DFT results

Sn₃(P₂O₇)₂ (P2₁/c) by DFT (r2SCAN) => nearest neighbours (P–O) 1.50 Å, nearest neighbours (Sn–O) 2.01 Å
SrRh₂(SeO₃)₄ (P2/m), CB electrons by HSE06 + spin-orbit coupling => Seebeck coefficient at 600 K (doping 1e+18 per cm³) -748 μV/K, Seebeck coefficient at 600 K (doping 1e+19 per cm³) -550 μV/K, Seebeck coefficient at 600 K (doping 1e+20 per cm³) -355 μV/K, Seebeck coefficient at 600 K (doping 1e+21 per cm³) -172 μV/K
rhombohedral barium cyanamide by DFT (r2SCAN) => volume 20 Å³/atom
ScGeSe₃ (Cmc2₁) by HSE06 + spin-orbit coupling => undoped conductivity over relaxation time (a, 300 K) 140 ×10¹⁸ per Ω m s, undoped conductivity over relaxation time (a, 600 K) 140 ×10¹⁸ per Ω m s, undoped conductivity over relaxation time (a, 900 K) 140 ×10¹⁸ per Ω m s, undoped conductivity over relaxation time (b, 300 K) 7.1 ×10¹⁸ per Ω m s, undoped conductivity over relaxation time (b, 600 K) 7.3 ×10¹⁸ per Ω m s, undoped conductivity over relaxation time (b, 900 K) 7.7 ×10¹⁸ per Ω m s
barium aluminum tantalate (Ba₂AlTaO₆) (Fm-3m), CB electrons by HSE06 + spin-orbit coupling => highest power factor over relaxation time (300 K) 13 ×10¹⁰ W/(m K² s), highest power factor over relaxation time (600 K) 40 ×10¹⁰ W/(m K² s), highest power factor over relaxation time (900 K) 63 ×10¹⁰ W/(m K² s)
Rb₄HgBi₂ (R-3m) by r²SCAN+rVV10 => isochoric specific heat at 298 K 0.180 J/(g K)
SrB₂S₄ (P2₁/c), for T = 600 K by DFT (r2SCAN) => median free path (heat carriers) 7.5 nm, median speed (heat carriers) 2.3 km/s, median lifetime (heat carriers) 3.3 ps
NaSbP2S6 (P21) by DFT (r2SCAN) (remark: without LO-TO splitting) => highest zone-center phonon 672 cm-1
AuV₃O₉ (C2/c) by DFT (r2SCAN) => highest polar longitudinal frequency 1060 cm-1
SmBi₂O₄Br (P4/mmm), for T = 600 K by DFT (r2SCAN) => lattice thermal conductivity (a) 4.3 W/(m K), lattice thermal conductivity (b) 4.3 W/(m K), lattice thermal conductivity (c) 0.80 W/(m K)
lead metavanadate (PbV₂O₆) (C2/m), for T = 300 K by r²SCAN+rVV10 => lattice thermal conductivity 2.3 W/(m K), isotopically pure lattice thermal conductivity 2.3 W/(m K), lattice thermal conductivity in 100 nm grains 2.0 W/(m K), lattice thermal diffusivity 1.0 mm²/s, isochoric heat capacity 2.26 MJ/(m³ K), heat capacity weighted anharmonic linewidth percent of frequency 4.1
DyPtAs (P6₃/mmc) by DFT (r2SCAN) => mean phonon frequency (Dy) 91 cm-1, mean phonon frequency (Pt) 91 cm-1, mean phonon frequency (As) 178 cm-1
rocksalt thallium bromide by r²SCAN and r²SCAN+rVV10 => highest polar longitudinal frequency 115 cm-1 [expt.: TlBr (Pm-3m): zone-centre LO phonon = 101 cm⁻¹ (infrared reflectivity oscillator fit)]
Ba₂CuAu (Pmc2₁) by PBEsol + spin-orbit coupling => plasma energy (a) 2.4 eV, plasma energy (b) 2.3 eV, plasma energy (c) 1.9 eV
YMn2O5 (Pbam) by r²SCAN+U => compliances at 0 K (S11) 6.66 1/TPa, compliances at 0 K (S22) 3.44 1/TPa, compliances at 0 K (S33) 3.53 1/TPa, compliances at 0 K (S12) -1.49 1/TPa, compliances at 0 K (S13) -1.67 1/TPa, compliances at 0 K (S23) -0.62 1/TPa
Mg₂GaSbN₄ (Pmn2₁) by hybrid DFT (HSE06) => electronic permittivity 4.87, refractive index 2.21, birefringence 0.122, reflectance below the gap 0.142, electronic polarisability 13.8 Å³ per formula unit